Within r2SCAN, a Vac<sub>La</sub>[0] center in MgLa<sub>2</sub>Sn<sub>9</sub> (P4/mmm) (24-atom supercell) is found to have an average outward movement of the atoms coordinating the defect site of -0.158 angstrom and a largest atomic shift in the host crystal of 0.435 angstrom.

Within r2SCAN, a neutral Rh vacancy in Rh4Ni (I4/m) (30-atom cell) is found to have an average outward movement of the atoms coordinating the defect site of -0.043 angstrom and a largest atomic shift in the host crystal of 0.072 angstrom.

A Se<sub>Te</sub>[0] center (site 1 of 4) in Mo<sub>2</sub>VSe<sub>2</sub>Te<sub>4</sub> (P3m1) (36-atom supercell) was studied in r2SCAN+rVV10, where its average outward movement of the atoms coordinating the defect site equals -0.052 angstrom and its largest atomic shift in the host crystal equals 0.052 angstrom.

A Vac<sub>Se</sub>[0] center (site 4 of 5) in Ti<sub>2</sub>Pt<sub>2</sub>Se<sub>5</sub>Te<sub>3</sub> (P3m1) (36-atom supercell) was studied in rVV10, where its average outward movement of the atoms coordinating the defect site equals -0.015 angstrom and its largest atomic shift in the host crystal equals 0.083 angstrom.

A neutral Sn vacancy (next to 1 As and 5 Sb) in Sn3Sb2As (I4/mmm) (30-atom cell) was studied in r2SCAN, where its average outward movement of the atoms coordinating the defect site equals -0.017 angstrom and its largest atomic shift in the host crystal equals 0.152 angstrom.

A neutral Ru vacancy (12-fold site) in YRu6As4 (P-6m2) (33-atom cell) was studied in r2SCAN, where its average outward movement of the atoms coordinating the defect site equals -0.017 angstrom and its largest atomic shift in the host crystal equals 0.065 angstrom.

A neutral Zn-on-Pt antisite in PtZn7 (Fm-3m) (32-atom cell) was studied in r2SCAN, where its average outward movement of the atoms coordinating the defect site equals -0.004 angstrom and its largest atomic shift in the host crystal equals 0.012 angstrom.

A neutral B-on-Pt antisite in CaLaPt2Ni6B2 (P6/mmm) (36-atom cell) was studied in r2SCAN, where its average outward movement of the atoms coordinating the defect site equals -0.020 angstrom and its largest atomic shift in the host crystal equals 0.066 angstrom.

Within r2SCAN, a neutral Al vacancy (next to 3 As and 1 Sb) in Al6PAs4Sb (Pm) (24-atom cell) is found to have an average outward movement of the atoms coordinating the defect site of -0.171 angstrom and a largest atomic shift in the host crystal of 0.518 angstrom.

A Ge<sub>Si</sub>[0] center (site 2 of 2) in ordered Sn<sub>0.25</sub>Si<sub>0.25</sub>Ge<sub>0.5</sub> (Pmc2<sub>1</sub>) (32-atom supercell) was studied in r2SCAN, where its average outward movement of the atoms coordinating the defect site equals 0.042 angstrom and its largest atomic shift in the host crystal equals 0.045 angstrom.

A Vac<sub>Mg</sub>[0] center (next to 2 Al, 8 Mg and 2 Zn) in Mg<sub>6</sub>ZnAl (C2/m) (32-atom supercell) was studied in r2SCAN, where its average outward movement of the atoms coordinating the defect site equals -0.082 angstrom and its largest atomic shift in the host crystal equals 0.316 angstrom.

Within r2SCAN, a Vac<sub>O</sub>[0] center (4-fold site) in CdSnWO<sub>6</sub> (P4<sub>2</sub>nm) (36-atom supercell) is found to have an average outward movement of the atoms coordinating the defect site of -0.214 angstrom and a largest atomic shift in the host crystal of 0.772 angstrom.